{"formula": "Yb-Pb compound YbPb", "sg": "P4/mmm", "xc": "GGA-PBEsol", "remark": "doubtful", "density of electronic states g(E) within roughly 0.2 eV on either side of the Fermi level [states/eV per atom]": 1.170, "mean Fermi velocity ⟨vF⟩ [10⁵ m/s]": 3.538}
{"formula": "ordered W0.75Mo0.25C", "sg": "P-6m2", "case": "(11-20) surface, 4.3 Å thick layer", "xc": "GGA-PBEsol", "density of electronic states g(E) within roughly 0.2 eV on either side of the Fermi level [states/eV per atom]": 0.746}
{"formula": "Pd-In compound PdIn", "sg": "C2/m", "case": "(100) surface, 6.6 Å thick layer", "xc": "r²SCAN", "remark": "doubtful", "density of electronic states g(E) within roughly 0.2 eV on either side of the Fermi level [states/eV per atom]": 0.346}
{"formula": "Pd-Sn compound Pd5Sn", "sg": "C2/m", "case": "(010) surface, 8.0 Å thick layer", "xc": "HSE12", "density of electronic states g(E) within roughly 0.2 eV on either side of the Fermi level [states/eV per atom]": 0.289}
{"formula": "Zr6C2N", "case": "(101)-oriented film, t_film ≈ 10 Å, surface ∥ parent {301}_tet", "xc": "GGA-PBEsol", "density of electronic states g(E) within roughly 0.2 eV on either side of the Fermi level [states/eV per atom]": 0.761}
{"formula": "ordered Zr2.5Ti0.5Zn2", "sg": "P4/mmm", "xc": "HSE", "density of electronic states g(E) within roughly 0.2 eV on either side of the Fermi level [states/eV per atom]": 0.518}
{"formula": "ordered Hf0.5Ti0.5N", "sg": "Pmmn", "case": "(010) surface, 6.6 Å thick layer", "xc": "GGA-PBEsol", "density of electronic states g(E) within roughly 0.2 eV on either side of the Fermi level [states/eV per atom]": 0.375}
{"formula": "Nb-Pd compound NbPd2", "sg": "I4/mmm", "case": "(100) surface, 6.7 Å thick layer", "xc": "mBEEF", "density of electronic states g(E) within roughly 0.2 eV on either side of the Fermi level [states/eV per atom]": 1.126}
{"formula": "Ag3Sn4", "sg": "C2/m", "case": "(001) surface, 16.6 Å film", "xc": "HSE12s", "remark": "doubtful", "density of electronic states g(E) within roughly 0.2 eV on either side of the Fermi level [states/eV per atom]": 0.341}
{"formula": "La-Rh-Ga compound LaRhGa", "sg": "P4/nmm", "case": "(100) surface, 4.3 Å thick layer", "xc": "HSE12s", "density of electronic states g(E) within roughly 0.2 eV on either side of the Fermi level [states/eV per atom]": 0.877}
{"formula": "NiAuSnSb", "sg": "P3m1", "xc": "HISS+SOC", "density of electronic states g(E) within roughly 0.2 eV on either side of the Fermi level [states/eV per atom]": 0.319, "mean Fermi velocity ⟨vF⟩ [10⁵ m/s]": 9.224}
{"formula": "Ca-Mg-In compound CaMgIn", "sg": "Pnma", "case": "(001) surface, 17.5 Å thick layer", "xc": "AM05", "density of electronic states g(E) within roughly 0.2 eV on either side of the Fermi level [states/eV per atom]": 0.731}
{"formula": "nickel copper telluride (NiCuTe)", "sg": "P4/nmm", "case": "(001) surface, 11.5 Å thick layer", "xc": "HSE", "density of electronic states g(E) within roughly 0.2 eV on either side of the Fermi level [states/eV per atom]": 0.397}
{"formula": "rhodium manganese selenide (RhMnSe4)", "sg": "P2/m", "xc": "MS0", "density of electronic states g(E) within roughly 0.2 eV on either side of the Fermi level [states/eV per atom]": 0.415, "spin polarisation near the Fermi level [%]": 7.76, "maximum local spin moment [μ_B]": 3.165}
{"formula": "Nb-Au-Zn compound NbAu2Zn3", "sg": "P4/mmm", "case": "(110) surface, 8.1 Å thick layer", "xc": "r2SCAN+SOC", "density of electronic states g(E) within roughly 0.2 eV on either side of the Fermi level [states/eV per atom]": 0.373}
{"formula": "Fe8Al3", "sg": "R-3m", "case": "(10-11) surface, 10.3 Å film", "xc": "r²SCAN", "density of electronic states g(E) within roughly 0.2 eV on either side of the Fermi level [states/eV per atom]": 0.637, "spin polarisation near the Fermi level [%]": -45.34, "maximum local spin moment [μ_B]": 2.860}
{"formula": "GeSiCSn", "sg": "Pmm2", "case": "(010) surface, 16.9 Å thick layer", "xc": "BEEF-vdW", "remark": "doubtful", "density of electronic states g(E) within roughly 0.2 eV on either side of the Fermi level [states/eV per atom]": 0.249}
{"formula": "YSc4", "sg": "I4/mmm", "case": "(110) surface, 9.3 Å film", "xc": "HSE", "density of electronic states g(E) within roughly 0.2 eV on either side of the Fermi level [states/eV per atom]": 1.551}
{"formula": "TiCrMnAl", "sg": "F-43m", "case": "(110) surface, 8.4 Å film", "xc": "r2SCAN+rVV10", "remark": "doubtful", "density of electronic states g(E) within roughly 0.2 eV on either side of the Fermi level [states/eV per atom]": 0.672, "spin polarisation near the Fermi level [%]": -40.64, "maximum local spin moment [μ_B]": 3.573}
{"formula": "hafnium niobium vanadium carbide (HfNb2VC4)", "sg": "I4/mmm", "case": "(100) surface, 4.4 Å thick layer", "xc": "optPBE-vdW", "density of electronic states g(E) within roughly 0.2 eV on either side of the Fermi level [states/eV per atom]": 0.480}
{"formula": "RuGeSi", "sg": "P4/nmm", "case": "(100) surface, 10.2 Å thick layer", "xc": "HISS+SOC", "density of electronic states g(E) within roughly 0.2 eV on either side of the Fermi level [states/eV per atom]": 0.255}
{"formula": "Mg-Ga compound Mg3Ga", "case": "(111)-oriented film, around 12 angstroms thick, outermost gallium swapped out for aluminum", "xc": "r²SCAN", "remark": "doubtful", "density of electronic states g(E) within roughly 0.2 eV on either side of the Fermi level [states/eV per atom]": 0.345}
{"formula": "Co-Cu compound Co3Cu", "sg": "R-3m", "case": "(11-20) surface, 3.7 Å thick layer", "xc": "r²SCAN", "density of electronic states g(E) within roughly 0.2 eV on either side of the Fermi level [states/eV per atom]": 0.698, "maximum local spin moment [μ_B]": 2.102}
{"formula": "YbIr", "case": "(110) film, about 12 Å thick, with Ag for the outermost Ir", "xc": "HSE12", "density of electronic states g(E) within roughly 0.2 eV on either side of the Fermi level [states/eV per atom]": 0.429}
{"formula": "Ba-Pt-Zn compound BaPt2Zn4", "sg": "P4_2/mnm", "case": "(100) surface, 7.9 Å thick layer", "xc": "LDA", "density of electronic states g(E) within roughly 0.2 eV on either side of the Fermi level [states/eV per atom]": 0.362}
{"formula": "TaSn3SSe7", "sg": "Pm", "case": "ultrathin sheet, 1 layer thick", "xc": "BEEF-vdW", "density of electronic states g(E) within roughly 0.2 eV on either side of the Fermi level [states/eV per atom]": 0.166}
{"formula": "Au5Sn", "sg": "R32", "xc": "HISS", "density of electronic states g(E) within roughly 0.2 eV on either side of the Fermi level [states/eV per atom]": 0.210}
{"formula": "titanium niobium germanide (TiNb2Ge6)", "sg": "C222", "case": "(001) surface, 13.5 Å thick layer", "xc": "HISS", "density of electronic states g(E) within roughly 0.2 eV on either side of the Fermi level [states/eV per atom]": 0.535}
{"formula": "La-Cu-Zn compound LaCu2Zn4", "sg": "I4/mmm", "case": "(101) surface, 4.0 Å thick layer", "xc": "GGA-PBEsol", "density of electronic states g(E) within roughly 0.2 eV on either side of the Fermi level [states/eV per atom]": 0.694}
{"formula": "Ti2AgCu3", "sg": "P3m1", "case": "(11-20) surface, 6.7 Å film", "xc": "HSE", "density of electronic states g(E) within roughly 0.2 eV on either side of the Fermi level [states/eV per atom]": 0.481}
{"formula": "V-Mo-Mn compound V4MoMn5", "sg": "P4/mmm", "case": "(110) surface, 4.0 Å thick layer", "xc": "HSE", "remark": "doubtful", "density of electronic states g(E) within roughly 0.2 eV on either side of the Fermi level [states/eV per atom]": 0.616}
{"formula": "In-Ni-Bi compound InNiBi", "sg": "F-43m", "case": "(110) surface, 6.7 Å thick layer", "xc": "optPBE-vdW", "density of electronic states g(E) within roughly 0.2 eV on either side of the Fermi level [states/eV per atom]": 0.678}